BaNiAl4 (space group No. 51) was studied in r²SCAN, where its total magnetic moment per atom equals 0.00 μB/atom.

Within r²SCAN, AgAu7 (space group No. 225) is found to have a total magnetic moment per atom of 0.00 μB/atom.

Within HSE06+D3, Lu2CI2 (space group No. 166) is found to have a total magnetic moment per atom of 0.00 μB/atom.

Within HSE, AgCd2AlTe4 (space group No. 121) is found to have a total magnetic moment per atom of 0.00 μB/atom.